First-principles data

Formula; Symmetry; Method; Result
orthorhombic TiPdPt; Pnma, #62; r2SCAN; "first-neighbor distance r(Ti–Pd) 2.65 Å; first-neighbor distance r(Ti–Pt) 2.65 Å"
tetragonal Cu2AuPSe4; I-42m, #121; r2SCAN; "E_hull 58 meV per atom; E_coh 3.21 eV/atom; D_calc 6.45 g/cm^3; formation energy per atom including spin-orbit coupling -0.118 eV/atom"
rhombohedral YCr3(BO3)4; R32, #155; r2SCAN+U; "effective density of states in the valence band at 300 K 1.4e+20 cm⁻³; valence-band separation E_v1 − E_v2 within the VBM spin channel 0.04 eV; energy offset to the valence-band maximum of the other spin channel 1.00 eV"
hexagonal SrMg2Ag3; P6/mmm, #191; r2SCAN; "first-neighbor distance r(Mg–Ag) 2.81 Å; first-neighbor distance r(Sr–Mg) 3.44 Å"
tetragonal CsAt2; I4/mmm, #139; r2SCAN+rVV10; "5p orbital population per Cs atom (occupied states) 6.0; occupied Cs 5p band centre relative to the VBM -7.88 eV; 6p orbital population per At atom (occupied states) 5.4; occupied At 6p band centre relative to the VBM -1.33 eV"
tetragonal TaSiTe; P4/nmm, #129; r2SCAN+rVV10; total DOS at the Fermi energy calculated with SOC 0.39 per eV per atom
dimorphite (As4S3); -; r2SCAN+rVV10; "4s orbital population per As atom (occupied states) 1.8; occupied As 4s band centre relative to the VBM -9.85 eV; 4p orbital population per As atom (occupied states) 3.0; 3p orbital population per S atom (occupied states) 4.4; occupied S 3p band centre relative to the VBM -2.86 eV"
HgB2C8N8; P-3m1; r2SCAN+rVV10; energy spacing of the two uppermost valence bands 0.00 eV
InZrF5; P21/c; r2SCAN; "E_hull 6 meV per atom; E_coh 5.21 eV/atom; D_calc 4.71 g/cm^3"
BaAl2SnS6; C2/c; r2SCAN+SOC; r2SCAN band gap with spin-orbit coupling 1.02 eV
Ba2In3Al4Sn; P-4m2; r2SCAN; "ε_1 at 633 nm 0.37; Im(ε) at 633 nm 30"
tetragonal Ag2InAl2; P4/mbm, #127; r2SCAN; "silver electric field gradient (V_zz) 6.60 ×10²¹ V/m²; (V_xx − V_yy)/V_zz at the Ag site 0.54; indium electric field gradient (V_zz) -14.3 ×10²¹ V/m²; (V_xx − V_yy)/V_zz at the In site 0.00; In quadrupolar coupling constant C_Q (absolute value) 267 MHz; highest ν_NQR(In) 44.5 MHz"